Calculated properties

Compound & Symmetry & System & Theory & Remark & Result \\
\hline
amorphous InGaZnO4 cooled from the melt at 270 K/ps & - & Ga atom (bonded to 5 O at 1.84 to 2.11 Å), defect-free, quenched sample 4 & r²SCAN with semicore states & such values missed their lab check; a learned potential made the glass & quadrupole coupling C_Q of ⁷¹Ga -20.9 MHz \\
SiClI2* → SiClI* + I* on C49 TiSi2(021) (Si-terminated, a < c < b setting) & - & - & RPBE//rev-vdW-DF2 & the surface itself rearranges; an adsorbate has partly split; the barrier may be far too high, as the path may not begin at the reactant's lowest pose & activation barrier from the adsorbed reactant 0.10 eV \\
amorphous In-Ga-Zn oxide (In:Ga:Zn = 1:2:1) & - & Ga atom (neighbours O at 1.81, 1.85 and 1.97 Å; nearest metal Ga at 2.87 Å; 1.75 Å from the defect) with the most spin in its sphere at an O vacancy (charge +1; the missing O was bonded to 1 In and 2 Ga; nearest metals Ga at 1.7 Å, In at 2.0 Å, Ga at 2.4 Å, Zn at 2.7 Å and Ga at 3.6 Å) & r²SCAN & not checked against measurements; a learned potential made the glass; this method's Ga and In couplings were 30 to 70% too small in two measured radicals; the isotropic part lacks core polarization; this form is never the stable one in HSE06 & isotropic ⁶⁹Ga hyperfine coupling 1510 MHz; principal ⁶⁹Ga hyperfine value (smallest in size) 1449 MHz; principal ⁶⁹Ga hyperfine value (middle in size) 1452 MHz; principal ⁶⁹Ga hyperfine value (largest in size) 1630 MHz \\
(111) facet of MgO, hydroxylated to 13.1 bridging OH per nm² & - & F atom (in C2F3O2; bonded to C; accepting an H bond from O; one of 3 alike) of the adsorbed product of the step OH* + CF3COOH → O2CCF3* + H2O, coverage 1.09 per nm² & PBEsol ΔSCF on r²SCAN+rVV10 geometries & not checked against measurements; the product may have lower forms & core-level F 1s binding-energy shift (relative to F bonded to C in gaseous CF3COOH) -2.79 eV \\
N loss from CH2N* to give CH2* and N* on the Si-terminated (210) facet of HfSi (axis convention b < c < a) & - & - & rev-vdW-DF2 & this method missed its lab check & activation barrier from the adsorbed reactant 1.64 eV \\
reaction Ir(MeCp)(chd)(g) + 24 H2O(g) → Ir(s) + 12 CO2(g) + 63/2 H2(g) & - & chd: 1,3-cyclohexadiene & ωB97M-V with measured sublimation enthalpies & this method missed its lab check & reaction enthalpy at 298 K 9.66 eV \\
loss of a neutral O atom from gaseous TiO⁻ to give Ti⁻ & - & - & ωB97M-V//ωB97X-D3(BJ) & not checked against measurements; unsure, as CCSD(T) disagrees & dissociation energy at 0 K 7.67 eV \\
the gas-phase dissociative ionization e⁻ + Zr(vinyl)Cl3 → Zr(vinyl)Cl2 + Cl⁺ + 2 e⁻ & - & - & PBE0-D3(BJ)//ωB97X-D3(BJ) & not checked against measurements & thermochemical threshold energy at 0 K 17.84 eV \\
sphalerite-type Al0.67Sc0.33N with In occupying 16.7% of the cation sublattice & - & stress-free, one quasi-random Al24Sc16In8N48 cell & LDA & not checked against measurements & energy relative to the wurtzite phase 86.8 meV per formula unit \\
the gas-phase reaction W(CO)5(PH3) → W(CO)5 + PH3 & - & - & a collision-limit estimate on ωB97M-V//PBE0-D3(BJ) & not checked against measurements & log10 of an upper bound on the high-pressure rate constant in s⁻¹ (200 °C) 0.3; log10 of an upper bound on the high-pressure rate constant in s⁻¹ (300 °C) 3.4; log10 of an upper bound on the high-pressure rate constant in s⁻¹ (400 °C) 5.6 \\
tantalum disilicide & P6_222 & Ti impurity, rich limits set by the pure elements or spontaneous vacancies, ignoring other compounds & optB86b-vdW on r²SCAN geometries & not checked against measurements & equilibrium activation energy of diffusion as an interstitial, from its most stable site (Ta-rich) 5.35 eV; equilibrium activation energy of diffusion as an interstitial, from its most stable site (Si-rich) 6.71 eV \\
zinc-blende Si0.5Ge0.5 & - & silicon vacancy, an ordered alloy, charge -2, spin 1, about C3v symmetry, nucleus: Si with 4 Ge at 2.40 Å, 6.2 Å from the atom with the most spin, mean of 3 alike & HSE & the ground state is unsure; the isotropic part lacks core polarization & principal ²⁹Si hyperfine value (smallest in size) -3.20 MHz; principal ²⁹Si hyperfine value (middle in size) -3.40 MHz; principal ²⁹Si hyperfine value (largest in size) -5.32 MHz \\
4H-SiC & P63mc & As on Si's site next to interstitial N, 4H polytype, charge 0, on the Si site with 4 C at 1.89 to 1.90 Å & r²SCAN & - & Bader charge of Si (one atom 2.8 Å from the defect's centre) 2.75 e; Bader charge of C (one atom 2.8 Å from the defect's centre) -2.28 e; Bader charge of C (one atom 3.0 Å from the defect's centre) -2.71 e; Bader charge of C (one atom 3.1 Å from the defect's centre) -2.72 e; Bader charge of C (one atom 3.2 Å from the defect's centre) -2.75 e; Bader charge of C (one atom 3.4 Å from the defect's centre) -2.74 e \\
GaAs (F-43m) with a substitutional magnesium concentration of 1.4×10²¹ cm⁻³ (6.25% of the gallium sublattice) & - & periodic array of neutral dopants, at the undoped r2SCAN lattice, no spin-orbit coupling & HSE06 on r²SCAN geometries & not checked against measurements & shift of the valence band edge on doping (aligned at the host's cores) 0.089 eV; spectral weight kept by the valence band edge 98 %; share of the valence band edge on Mg 0.7 %; shift of the conduction band edge on doping (aligned at the host's cores) 0.156 eV; spectral weight kept by the conduction band edge 92 %; share of the conduction band edge on Mg 0.4 % \\
layered hexagonal (held flat) Al0.83Sc0.17N with Y on 16.7% of the cation sites & - & stress-free, one quasi-random Al32Sc8Y8N48 cell & r²SCAN+rVV10 & - & effective coordination number of Al 4.2; mean bond length of Al 1.973 Å; effective coordination number of Y 4.8; mean bond length of Y 2.234 Å; effective coordination number of Sc 4.7; mean bond length of Sc 2.114 Å \\
gas-phase reaction SnF3Cl → SnF3 + Cl & - & - & PBE0-D3(BJ) & - & Sn-Cl distance to the leaving ligand in the reactant 2.264 Å; total Wiberg-Mayer bond order to the leaving ligand 0.93; relaxed force constant of the bond that breaks 277 N/m; Bader charge on the leaving ligand in the reactant -0.49 e; electronic dissociation energy to unrelaxed fragments 352 kJ/mol \\
anatase TiO2 with 1 Ca for Ti and 1 O vacancy in 16 formula units & - & lowest arrangement found, stress-free, space group Pm, the ideal anatase cell's axes a ≤ b & PBEsol on r²SCAN+rVV10 geometries & not checked against measurements; functionals give different space groups & mean Born effective charge of Ti along a 6.04 e; mean Born effective charge of Ti along b 6.32 e; mean Born effective charge of Ti along c 5.55 e; mean Born effective charge of Ca along a 2.12 e; mean Born effective charge of Ca along b 2.98 e; mean Born effective charge of Ca along c 2.68 e \\
pseudomorphic Mo/Au(110) & - & - & rev-vdW-DF2 & the same calculation in r2SCAN+rVV10 missed its lab check on wetting & energy per atom to add monolayer 1 from the unstrained bulk metal (negative if it wets) 2.17 eV; energy per atom to add monolayer 2 from the unstrained bulk metal -0.03 eV; energy per atom to add monolayer 3 from the unstrained bulk metal -0.18 eV; change in surface energy from the first monolayer, against the bulk metal 2.88 J/m²; binding energy per atom of the first monolayer against free atoms (positive if bound) 4.59 eV; energy per atom to bury the first monolayer under the substrate's top layer -0.97 eV \\
a-SiO2 slab with 4.1 surface OH per nm² & - & tetrakis(dimethylamido)zirconium adsorbed on a full inhibitor layer of bis(dimethylamino)dimethylsilane (bound by SiMe2(NMe2)2 + H* → SiC4H12N* + C2H7N; 2.1 per nm²), 1.45 nm² cell & HSE06-D3(BJ)//r²SCAN+rVV10 & not checked against measurements; one patch of a glass that a learned potential made; the slab has a lower form & molecular adsorption energy (negative if bound) -0.77 eV \\
a free-standing (101) film of 3 cation layers cut from tetragonal (P42/nmc) HfO2 & - & indexed on a 3.6 × 3.6 × 5.2 Å cell, with 4 × (O replaced by 2 F) on each face per 45 Å² cell & r²SCAN+rVV10 & not checked against measurements; it may have no barrier to the lower form; only metastable & mean bond length of F bound to 1 cation (at the surface) 1.88 Å; mean Bader charge of F bound to 1 cation (at the surface) -0.64 e; mean bond length of F bound to 3 cations (at the surface) 2.18 Å; mean Bader charge of F bound to 3 cations (at the surface) -0.76 e; mean bond length of O bound to 4 cations (at the surface) 2.22 Å; mean Bader charge of O bound to 4 cations (at the surface) -1.34 e \\
bcc Mo Σ17 (1 -5 5)/(-7 -1 1) asymmetric grain boundary (61.9°) with interstitial C & - & site ranked 54 of 64 from the most stable by a learned potential, 0.71 solute atoms per nm² & PBEsol + Landauer transport & the same calculation in r2SCAN missed its lab check on pure metals' clean boundaries & specific resistance added to the clean boundary's 0.041 fΩ m²; specific resistance 0.940 fΩ m²; mean electron reflection probability (incident from the (1 -5 5) grain) 52.7 %; mean electron reflection probability (incident from the (-7 -1 1) grain) 55.1 %; Landauer conductance per area 0.5734 ×10¹⁵ S/m² \\
the gas-phase ion-pair formation e⁻ + Te(SiH3)2 → Te(SiH3)⁻ + SiH3⁺ + e⁻ & - & - & r²SCAN-D4//ωB97X-D3(BJ) & not checked against measurements & thermochemical threshold energy at 0 K 8.53 eV \\
Ge(001)-(2×1) with all other surface sites capped by H & - & reaction SiH3CH3(g) → SiH3* + CH3* (dissociative adsorption) at the two atoms of one dimer (bare Ge and bare Ge), 2.56 nm² cell & HSE06-D3(BJ)//r²SCAN+rVV10 with a ωB97M-V cluster correction & r2SCAN+rVV10 missed its lab check on barriers & activation barrier (from the adsorbed state) 1.67 eV; transition-state energy (relative to the separated reactants) 1.10 eV; reverse barrier 2.76 eV; overall barrier (largest rise from any state to a later one) 1.67 eV \\
Hf & P63/mmc & slip by 1/3[1-100] on (0001), under 2% tensile biaxial strain in the plane & RPBE on r²SCAN geometries & not checked against measurements & unstable stacking fault energy (relaxed only along the normal) 458 mJ/m²; fault energy after the whole slip (relaxed only along the normal) 315 mJ/m² \\
a-Ta2O5 slab with 4.7 surface OH per nm² & - & reaction O-H* + MoO2Cl2 → O-MoOCl2(OH)* at a full inhibitor layer of aniline (bound by aniline + OH* → C6H6N* + H2O; 3.9 per nm²), less one molecule per cell,, 1.27 nm² cell, gas at 10 Pa & transition-state theory on optB88-vdW//r²SCAN+rVV10 & not checked against measurements; an unconfirmed saddle; one patch of a glass that a learned potential made; the slab has a lower form; with estimated vibrations & log10 of the rate constant of the reaction from the adsorbed state in s⁻¹ (400 °C) 5.1 \\
SiO2 on Si0.5Ge0.5(001) biaxially strained to the Si lattice constant & - & O atom (bonded to 2 Si at 1.61 to 1.62 Å with an angle of 157°; 4.7 Å into the amorphous SiO2 from the interface) in a stack & r²SCAN ΔSCF on HSE06 geometries & atoms' shifts narrowly missed their lab check; one small model of the interface; the alloy is an ordered stand-in & core-level O 1s binding-energy shift (relative to the mean line inside the amorphous SiO2) 0.16 eV \\
Si(100)-(2×1), with one H on each dimer atom & - & band of the antisymmetric C-H stretch of CH3 bonded to C (2 modes per cell) at the reacting site after the step Si-H* + Hf(NEtMe)4 → Si-NEtMe* + HfH(NEtMe)3, 1.2 nm² cell & r²SCAN+rVV10 & not checked against measurements; this method's intensities are noisy on Si and Ge, and weak ones by twofold or more; the product may have lower forms & infrared intensity (per cell, field normal to the surface) 13 km/mol \\
S substituting for Si at the coincidence interface of Si-terminated CoSi2(111) with Si-terminated 3C-SiC(111) & - & one solute atom per 1.10 nm², matched at 9:13 surface cells, rotated by 13.9°, SiC strained by 1.5% and 1.5% & RPBE & the same calculation in r2SCAN missed its lab check; an idealized interface, with no sites tried inside the SiC & Rice-Wang change in the work of separation per solute atom (negative if embrittling) (solute on the CoSi2 fracture surface) -0.84 eV \\
OH-terminated α-Al2O3(0001) with 15.3 bridging OH nm⁻² & - & band of the bend of OH bonded to two Al (the highest in wavenumber of 3 such; 6 modes per cell) at the reacting site before the step O-H* + Hf(MeCp)2Me(OMe) → O-Hf(MeCp)2(OMe)* + CH4, 1.4 nm² cell & GGA-PBEsol & not checked against measurements; rough, from few k-points & infrared intensity (per cell, summed over both in-plane directions) 890 km/mol \\
clean TiN(100) surface & - & reaction RuCp2 → C10H9Ru* + H* (by C-H scission, with the H going to the surface's N; RuCp2 = bis(cyclopentadienyl)ruthenium) at a full inhibitor layer of pyridine (bound by pyridine → C5H4N* + ½ H2; 4.5 per nm²), less one molecule per cell,, 1.78 nm² cell & r²SCAN+rVV10 & an unconfirmed saddle; other bonds change too; the inhibitors move aside, over an unknown barrier & Bader charge of the reacting Ti atom at the transition state 1.89 e; Bader charge of the reacting N atom at the transition state -1.73 e; Bader charge of the reacting C atom at the transition state -0.45 e; Bader charge of the reacting H atom at the transition state 0.36 e \\
gas-phase ion-pair formation e⁻ + HMe-amd → CH3NHCNCH3⁺ + CH3⁻ + e⁻ & - & parent molecule: N,N'-dimethylacetamidine & ωB97M-V//ωB97X-D3(BJ) & not checked against measurements & thermochemical threshold energy at 0 K 9.42 eV \\
IrAl(110)/TiN(111)/IrAl(110) sandwich with CsCl-type IrAl and 7 atomic planes of N-terminated rock-salt TiN & - & listed from the bottom up, matched at 6:10:6 surface cells, strained by up to 1.3%, each crystal's close-packed rows turned from the last one's by 19° then 19° & r²SCAN & an idealized interface & interlayer spacing (between the TiN and the upper IrAl) 1.77 Å; shortest N-Al distance (between the TiN and the upper IrAl) 1.87 Å; shortest N-Ir distance (between the TiN and the upper IrAl) 2.06 Å; shortest Ti-Al distance (between the TiN and the upper IrAl) 2.81 Å; shortest Ti-Ir distance (between the TiN and the upper IrAl) 2.98 Å \\